Calculated properties

| formula | case | method | remark | molecular adsorption energy (negative if bound) [eV] |
|---|---|---|---|---|
| clean copper (111) surface | trichloro(cyclopentadienyl)hafnium adsorbed on a full inhibitor layer of acetylacetone (enol) (bound by Hacac → C5H7O2* + ½ H2; 2.7 per nm²), less one molecule per cell,, supercell area of 1.48 nm² | optB88-vdW//r2SCAN+rVV10 | not checked against measurements; the inhibitors move aside, over an unknown barrier | -0.87 |
| methylated a-SiO2 representing SiOCH, with surface densities of 2.8 nm⁻² for Si-CH3 and 1.4 nm⁻² for OH | HfI4 adsorbed, supercell area of 1.45 nm² | optB88-vdW//r2SCAN+rVV10 | not checked against measurements; one patch of a glass that a learned potential made; the slab may have a lower form | -1.01 |
| amorphous Al2O3 with 7.2 OH per nm² | tricarbonyl(cycloheptatriene)molybdenum adsorbed on a full inhibitor layer of acetylacetone (enol) (bound by Hacac + OH* → C5H7O2* + H2O; 3.6 per nm²), 1.11 nm² cell | optB88-vdW//r2SCAN+rVV10 | not checked against measurements; one patch of a glass that a learned potential made; the slab has a lower form | -0.85 |
| clean ruthenium (0001) surface | tricarbonyl(1,3-cyclohexadiene)ruthenium adsorbed on a full inhibitor layer of acetylacetone (enol) (bound by Hacac → C5H7O2* + ½ H2; 2.5 per nm²), supercell area of 1.57 nm² | r2SCAN+rVV10 | not checked against measurements | -0.79 |
| clean platinum (111) surface | tricarbonyl(trimethylenemethane)ruthenium adsorbed on a full inhibitor layer of bis(dimethylamino)dimethylsilane (bound by SiMe2(NMe2)2 → SiC6H17N2* + ½ H2; 1.2 per nm²), less one molecule per cell,, supercell area of 1.67 nm² | r2SCAN+rVV10 | not checked against measurements | -4.04 |
| clean tungsten (110) surface | HfCl4 adsorbed on a full inhibitor layer of dichlorodimethylsilane (bound by SiMe2Cl2 → SiC2H6* + 2 Cl*; 2.0 per nm²), supercell area of 1.48 nm² | rev-vdW-DF2//r2SCAN+rVV10 | not checked against measurements; the inhibitors move aside, over an unknown barrier | -0.94 |
| clean TiN(100) | bis(tert-butylimido)bis(dimethylamido)molybdenum adsorbed on a full inhibitor layer of acetic acid (bound by AcOH → C2H3O2* + ½ H2; 5.6 per nm²), less one molecule per cell,, supercell area of 1.78 nm² | r2SCAN+rVV10 | not checked against measurements | -1.14 |
| wurtzite CoO(0001) with 5.7 bridging OH per nm² (a model of cobalt's native oxide), carrying the product of MoCl5 → MoCl4* + Cl* | H2 adsorbed, supercell area of 1.40 nm² | optB88-vdW//r2SCAN+rVV10 | not checked against measurements; the precursor's own reaction is doubtful; this method nearly closes the oxide's gap | 0.00 |
| amorphous HfO2 with 6.7 OH per 100 Å² of surface | (tert-butyl)phosphine adsorbed, supercell area of 1.19 nm² | r2SCAN+rVV10 | not checked against measurements; one patch of a glass that a learned potential made | -1.01 |
| amorphous Si3N4 film surface with NH2 and NH site densities of 4.3 and 4.3 nm⁻², respectively | diethyl disulfide adsorbed, supercell area of 1.16 nm² | r2SCAN+rVV10 | not checked against measurements; one patch of a glass that a learned potential made; the slab has a lower form | -0.73 |
| bare Mo(110) | MoCl5 adsorbed on a full inhibitor layer of p-toluidine (bound by toluidine → C7H8N* + ½ H2; 2.0 per nm²), less one molecule per cell,, 1.54 nm² cell | rev-vdW-DF2//r2SCAN+rVV10 | not checked against measurements | -5.12 |
| H/Si(100)-(2×1) at one H per dimer atom | tetrakis(dimethylamido)hafnium adsorbed on a full inhibitor layer of butylphosphonic acid (bound by BuPO3H2 + H* → PC4H10O3* + H2; 5.1 per nm²), less one molecule per cell,, supercell area of 1.18 nm² | optB88-vdW//r2SCAN+rVV10 | not checked against measurements | -0.97 |